Calculations on Ca8Sn15SiO40 (Cm) with HSE yield a theoretical VBM–CBM gap of 3.20 eV.
Calculations on Cu₃Pt₄ (R3) with r²SCAN+rVV10 yield a net magnetization of 0.00 Bohr magnetons per atom.
With r²SCAN+rVV10, we obtain for ThTl₂Te₃(001) surface (C2/m) an E_vac − E_VBM of 4.41 eV.
Calculations on CoErGe₂(010) surface (Cmcm) with r²SCAN (remark: on (010), next to Er and Ge) yield a H₂ dissociation barrier starting from the gas-phase molecule at the r2SCAN level of 0.25 eV, a DFT-r2SCAN reaction barrier for H₂ dissociation from the adsorbed molecular precursor of 0.41 eV, an ETS(H₂ dissociation, r²SCAN) of 0.25 eV and a H₂ dissociated-state energy with the fragments next to each other (r2SCAN meta-GGA) of -0.28 eV.
With r²SCAN, we obtain for Sn₃CdBa (I4mm) a formation energy per atom of -0.40 eV/atom.
With HSE, we obtain for iron orthoniobate (C2/m) a theoretical VBM–CBM gap of 3.70 eV. Experiment gives FeNbO4 (phase not stated) a band gap of 2.05 eV (indirect, photoelectrolysis quantum efficiency).
Calculations on monoclinic MoY₂O₆ with HSE yield a theoretical VBM–CBM gap of 3.43 eV.
With r²SCAN+rVV10, we obtain for HfSeS(11-20) surface (P3m1) a γ_surf of 1.00 J/m².